First-principles data

## monoclinic FePd2Se6 (C2/m, #12)
r2SCAN+rVV10 results
resistivity times mean free path along worst axis: 64.9 ×10⁻¹⁶ Ω m²

## tetragonal LaNi2GaAs (P4/nmm, #129)
r2SCAN meta-GGA results
resistivity times mean free path along worst axis: 20.5 ×10⁻¹⁶ Ω m²

## orthorhombic La4P3F (Cmmm, #65)
r2SCAN+rVV10 results
resistivity times mean free path along worst axis: 26.7 ×10⁻¹⁶ Ω m²

## orthorhombic Ba2Au5Ga4 (Fmmm, #69)
r2SCAN meta-GGA results
resistivity times mean free path along worst axis: 24.5 ×10⁻¹⁶ Ω m²

## orthorhombic Y2RhPt5 (Pbam, #55)
r2SCAN meta-GGA results
resistivity times mean free path along worst axis: 12.3 ×10⁻¹⁶ Ω m²

## orthorhombic Y2Zn5Sn (Cmcm, #63)
r2SCAN meta-GGA results
resistivity times mean free path along worst axis: 63.0 ×10⁻¹⁶ Ω m²

## orthorhombic CaPdAl2 (Pnma, #62)
r2SCAN meta-GGA results
resistivity times mean free path along worst axis: 45.7 ×10⁻¹⁶ Ω m²

## monoclinic La6Sb2AsSe3 (C2/m, #12)
r2SCAN+rVV10 results
resistivity times mean free path along worst axis: 29.1 ×10⁻¹⁶ Ω m²

## SrCa3Au4 (P4/mmm)
r2SCAN meta-GGA results
resistivity times mean free path along worst axis: 10.6 ×10⁻¹⁶ Ω m²

## tetragonal Ta4SiB (P4/mcc, #124)
r2SCAN meta-GGA results
resistivity times mean free path along worst axis: 26.5 ×10⁻¹⁶ Ω m²

## CaZnSn (P63/mmc)
r2SCAN meta-GGA results
resistivity times mean free path along worst axis: 358 ×10⁻¹⁶ Ω m²

## monoclinic Ca2Ir2ZnIn3 (Cm, #8)
r2SCAN meta-GGA results
resistivity times mean free path along worst axis: 45.0 ×10⁻¹⁶ Ω m²

## trigonal Ba6Pd2Zn (P-31m, #162)
r2SCAN meta-GGA results
resistivity times mean free path along worst axis: 71.1 ×10⁻¹⁶ Ω m²
spin polarisation of current: -14 %

## Y2Ru3Sn5 (Ibam)
r2SCAN meta-GGA results
resistivity times mean free path along worst axis: 126 ×10⁻¹⁶ Ω m²

## monoclinic Mg4Rh2Bi5 (P2/m, #10)
r2SCAN meta-GGA results
resistivity times mean free path along worst axis: 30.0 ×10⁻¹⁶ Ω m²

## LaNb2Ir2 (I4/mmm)
r2SCAN meta-GGA results
resistivity times mean free path along worst axis: 20.6 ×10⁻¹⁶ Ω m²

## tetragonal LuMn2Ge2 (I4/mmm, #139)
r2SCAN meta-GGA results
resistivity times mean free path along worst axis: 26.3 ×10⁻¹⁶ Ω m²

## trigonal V10Si6C (P-31m, #162)
r2SCAN meta-GGA results
resistivity times mean free path along worst axis: 14.8 ×10⁻¹⁶ Ω m²
spin polarisation of current: -6 %

## monoclinic Ag6Ga2Sn (C2/c, #15)
r2SCAN meta-GGA results
resistivity times mean free path along worst axis: 21.6 ×10⁻¹⁶ Ω m²

## monoclinic La4AsSeS2 (P2/m, #10)
r2SCAN+rVV10 results
resistivity times mean free path along worst axis: 22.6 ×10⁻¹⁶ Ω m²

## orthorhombic CaLaAu3 (Cmcm, #63)
r2SCAN meta-GGA results
resistivity times mean free path along worst axis: 19.7 ×10⁻¹⁶ Ω m²

## orthorhombic Sr3Pd2Ga9 (Immm, #71)
r2SCAN meta-GGA results
resistivity times mean free path along worst axis: 26.9 ×10⁻¹⁶ Ω m²

## orthorhombic NiCu2Au (Pmmm, #47)
r2SCAN meta-GGA results
resistivity times mean free path along worst axis: 11.1 ×10⁻¹⁶ Ω m²

## Ca2MgCu3 (P63/mmc)
r2SCAN meta-GGA results
resistivity times mean free path along worst axis: 13.2 ×10⁻¹⁶ Ω m²